First-principles data

Task: estimate the optPBE-vdW result for C6H4ClN3 [P-1] (at 1.5 GPa).
Answer: average electron effective mass 3.44 m0

Q: What does DFT-LDA give for C9H14I6N2O4 [#4]?
A: The average electron effective mass is 2.12 m0.

Task: estimate the DFT (PBEsol) result for MgCN2 [R-3m] (-0.5% biaxial strain in the (11-20) plane) (remark: doubtful).
Answer: average electron effective mass 0.95 m0

Q: What does HSE06+D3 give for As2SO2 [#5] (under biaxial strain of +3% in the (001) plane)?
A: The average electron effective mass is 0.88 m0.

Task: estimate the r2SCAN+D3(BJ) result for C34H16 [#14].
Answer: average electron effective mass 1.29 m0

Task: estimate the DFT (r2SCAN) result for Mg2Hg2SSe3 [P3m1].
Answer: average electron effective mass 0.08 m0

Task: estimate the rVV10 result for C5H5NS3 [#2].
Answer: average electron effective mass 1.05 m0

Q: What does BEEF-vdW give for C18H12N4 [P-1]?
A: The average electron effective mass is 1.50 m0.

Task: estimate the DFT (PBEsol) result for ZnMg2S2Se [#107].
Answer: average electron effective mass 0.39 m0

Task: estimate the mBJ result for InGeS3 [#12] (under an applied pressure of 1 GPa).
Answer: average electron effective mass 0.37 m0

Q: What does mBJ give for Zn2CaO3 [#71]?
A: The average electron effective mass is 0.41 m0.

Q: What does revTPSS give for ordered Ga0.5Al0.5P [#160]?
A: The average electron effective mass is 0.34 m0.

Q: What does r2SCAN+rVV10 give for SnZrHfO6 [#107]?
A: The average electron effective mass is 0.34 m0.

Task: estimate the LMBJ result for ordered Mg0.5Cd0.5S0.75Te0.25 [#160].
Answer: average electron effective mass 0.29 m0

Q: What does DFT (PBEsol) give for YSc6InN8 [C2/m] (+3% biaxial strain in the (001) plane)?
A: The average electron effective mass is 0.26 m0.

Task: estimate the r2SCAN+D3(BJ) result for C4H5IN2O [#2] (remark: doubtful).
Answer: average electron effective mass 1.45 m0

Task: estimate the r2SCAN+D3(BJ) result for AsOF [Cc].
Answer: average electron effective mass 0.89 m0

Q: What does HSE06+D3 give for FeN3O3Br [#186] (under an applied pressure of 3 GPa) (remark: doubtful)?
A: The average electron effective mass is 4.57 m0.

Task: estimate the rVV10 result for C32H30O8S2 [#2] (under an applied pressure of 2 GPa) (remark: doubtful).
Answer: average electron effective mass 3.72 m0

Q: What does r2SCAN+rVV10 give for As2SSe2 [#12] (under an applied pressure of 0.5 GPa)?
A: The average electron effective mass is 0.16 m0.

Task: estimate the WC result for ordered Hg0.25Cd0.75S0.875Se0.125 [#156].
Answer: average electron effective mass 0.07 m0

Task: estimate the WC result for MnTl2F4 [#139].
Answer: average electron effective mass 0.43 m0

Task: estimate the TPSS result for Ba2MoWO8 [I-4] (remark: doubtful).
Answer: average electron effective mass 2.11 m0

Q: What does HLE17 give for wolframite-type VInO4 [#13] (under biaxial strain of +2% in the (100) plane) (remark: doubtful)?
A: The average electron effective mass is 2.88 m0.

Q: What does rev-vdW-DF2 give for SeO3 [Cmcm] (at 2 GPa)?
A: The average electron effective mass is 0.55 m0.

Task: estimate the DFT (PBEsol) result for elpasolite ScNaCs2Cl6 (under biaxial strain of +1% in the (001) plane) (remark: doubtful: the result may have an error that comes from the set-up or the analysis).
Answer: average electron effective mass 2.76 m0

Task: estimate the optB88-vdW result for AlRbSe2O8 [#164] (under an applied pressure of 16 GPa).
Answer: average electron effective mass 0.55 m0

Q: What does OFR2 give for Cs2Rb2KCuSb2 [R-3m]?
A: The average electron effective mass is 0.21 m0.

Q: What does DFT (PBEsol) give for NaCuZrS3 [Cmcm] (remark: doubtful)?
A: The average electron effective mass is 0.54 m0.

Q: What does SCAN+rVV10 give for Al5As3Se3 [#25] (remark: doubtful)?
A: The average electron effective mass is 0.34 m0.

Task: estimate the r2SCAN+D3(BJ) result for C22H24S2 [#2].
Answer: average electron effective mass 3.67 m0

Q: What does DFT-LDA give for ordered MoSSe0.5Te0.5 [#156] (under biaxial strain of -2% in the (0001) plane)?
A: The average electron effective mass is 0.52 m0.